Computed values

When beryllium at the aluminum position (Be_Al) in Nb₂AlC MAX phase (space group P6₃/mmc) (1 of 8 replaced) is calculated with DFT-PBEsol, the substitution energy is 1.37 eV. When a neutral arsenic-on-zinc antisite (As_Zn) in CaZnAsH (space group R3̄m) (56-atom simulation cell) is calculated with RS-DDH (remark: doubtful: the k-mesh, or the interpolation on it, may be too coarse), the calculated maximum bandgap in the neighbourhood of the Fermi energy is 0.755 eV and the calculated energy of the lowest unoccupied state relative to the highest occupied state is 0.755 eV. When Hf₃Ta₂C₅ (space group C2/m) is calculated with DFT-HSE06, the average DOS within approximately ±0.4 eV of the Fermi level is 0.215 states/eV per atom. We ran DFT-HSE06 on the (100) surface of Sr4BiBr5 (space group C2/m) (9.2 Å film) and found that its surface formation energy is 0.14 J m-2. We ran DFT-r2SCAN on a neutral nickel-on-indium antisite (Ni_In) in NiAu₂In (space group P4/mmm) (vs. pure elements, 32 atoms/cell) and found that its E_form is 0.88 eV. We ran r2SCAN+rVV10 on the (010) surface of Rb2Cu2ZrS4 (space group C2/m) (3.8 Å film) and found that its surface formation energy is 0.40 J m-2. We ran DFT-r2SCAN on silicon at the tungsten position (Si_W) (site 2 of 2) in γ-WO₃ (1 of 8 replaced) (remark: doubtful) and found that its substitution energy is 3.74 eV. When PrTlTe₂ (space group R3̄m) is calculated with HLE17, the average DOS within approximately ±0.2 eV of the Fermi level is 1.062 states/eV per atom, the average Fermi velocity is 2.102 10⁵ m/s, the electron spin polarization in an energy window around EF is 64.82 % and the maximum local spin moment is 2.457 μ_B. When NiAl (space group P2₁3) is calculated with PBEsol+DMFT, the largest local d moment surviving at long times in the paramagnet is 0.000 μ_B, the max. instantaneous d moment is 0.949 μ_B and the quasiparticle mass renormalisation is 1.156. When MgHg5SeTe5 (space group Cm) is calculated with PET-OMat-S (machine-learned potential), the K0 is 33 GPa. When PdPtCu₂ (space group P4/mmm) is calculated with WC (remark: doubtful: it includes the strain energy of another functional's geometry), the ΔE_mix vs. Pm3̄m PdCu and Pm3̄m PtCu is -10.69 meV atom⁻¹. When Ca₃Hf₂SnN₆ (space group C2/m) is calculated with DFT-PBEsol, the formation energy is -1.33 eV per atom. We ran r2SCAN+rVV10 on the (110) surface of SrCa2Al (space group P4mm) (5.4 Å film) and found that its surface formation energy is 0.60 J m-2. When Ti₂V₄W₃ (space group P3̄m1) is calculated with HSEsol, the average DOS within approximately ±0.2 eV of the Fermi level is 1.154 states/eV per atom. We ran r2SCAN-L on Sc₆Rh₅Ge (space group Immm) and found that its average DOS within approximately ±0.4 eV of the Fermi level is 0.496 states/eV per atom. We ran rMS-RPBEl on a Mg₂RuIn(0001) slab (space group P6₃/mmc) (t_film = 4.2 Å) (remark: doubtful) and found that its average DOS within approximately ±0.2 eV of the Fermi level is 0.785 states/eV per atom. We ran r2SCAN+D3(BJ) on a neutral native selenium interstitial (Seᵢ) in La₂SeF₂Cl₂ (space group R3̄m) (28-atom simulation cell) and found that its maximum displacement of a host atom from its unrelaxed position is 1.091 Å. When arsenic at the aluminum position (As_Al) in 2H delafossite AgAlO₂ (5.56% As doping) is calculated with DFT-HSE06, the length of lattice vector a is 2.907 Å, the lattice constant c is 12.24 Å, the average distance from the dopant site to its 6 nearest neighbors is 2.087 Å and the relative variation of the volume per atom is 1.551 %. We ran DFT-r2SCAN on La₂Lu₂Co₂Sn₅ (space group Cm) and found that its average bond length from Lu to its 10 closest atoms is 3.264 Å and its average bond length from La to its 10 closest atoms is 3.309 Å. When a BaAg₂Al₂(100) slab (space group P4/nmm) (t_film = 6.9 Å) is calculated with DFT-r2SCAN, the surface formation energy is 0.75 J m-2. We ran DFT-PBEsol on Cu substituting for Ru in MgLaRu2Ge2 (space group P4mm) (1 in 8) and found that its average DOS within approximately ±0.4 eV of the Fermi level is 0.535 states/eV per atom. We ran DFT-r2SCAN on niobium at the vanadium position (Nb_V) in Ti₇V₃Si₆ (space group P6̄2m) (1 of 6 replaced) and found that its length of lattice vector a is 7.411 Å, its lattice constant c is 5.066 Å, its average distance from the dopant site to its 5 nearest neighbors is 2.675 Å and its relative variation of the volume per atom is 0.632 %. When a neutral lead vacancy (V_Pb) in LiZrRhPb (space group F4̄3m) (vs. pure elements, 32 atoms/cell) is calculated with r2SCAN+rVV10 (remark: doubtful: it includes the strain energy of another functional's geometry), the E_form is 4.38 eV. When germanium at the bismuth position (Ge_Bi) (12-fold site) in In₅Sn₂Bi₅ (space group C2/m) (1 of 15 replaced) is calculated with PET-OMAD-S (machine-learned potential), the substitution energy is 0.52 eV.